Crystal; Space group; System; Functional; Remark; Result
As1 Au2 P1 Sr2; No. 187; uniaxial ε_[11-20] = +2.4%, ε_⊥ = 0; MACE-MPA-0 (machine-learned potential); -; "ΔE vs. the undeformed cell 4.873 meV atom⁻¹; stress along the uniaxial loading direction (positive for tension) 2.595 GPa"
TiNbPd₈ intermetallic; No. 83; -; DFT (r2SCAN); -; formation energy from the elements -0.43 eV/atom
MnCoPd₂Ni₂ intermetallic; No. 10; -; hybrid DFT (HSE06); -; theoretical energy gap 0.00 eV
Na₂FeBr₄ (sodium iron bromide); No. 65; up-up-down spin configuration; BLYP; -; maximum spin magnetic moment on a single atom 3.444 Bohr magnetons
RhC₆N₆H₃; No. 162; -; DFT-PBEsol; -; bulk modulus B 51 GPa
Ba1 Cu1 Fe1 Lu1 O5; No. 99; +0.75% [110] uniaxial strain; MS-PBEl; not the ground state; theoretical energy gap 0.00 eV
Mo1 S1 Se3 Sn1; No. 6; -; r2SCAN-L; -; D(E) averaged from about 0.2 eV below to about 0.2 eV above E_F 0.365 states/eV per atom
Pb; Im-3m; -; DFT (LDA); -; "D(E) averaged from about 0.2 eV below to about 0.2 eV above E_F 0.572 states/eV per atom; average Fermi velocity 13.38 10⁵ m/s"
Al2 As1 Ga2 N3; No. 156; -; DFT (r2SCAN); -; theoretical energy gap 0.00 eV
Hg1 Li2 S2 Se2 Si1; No. 42; -; PBEsol+D3; -; formation energy from the elements -0.86 eV/atom
Ca₂Zn₄AlSn₃ intermetallic; No. 21; -; HSEsol; -; theoretical energy gap 0.00 eV
K₂SnI₆ (potassium tin iodide); No. 14; -; PET-OMat-S (machine-learned potential); -; elastic Debye temperature θ_D 65.01 K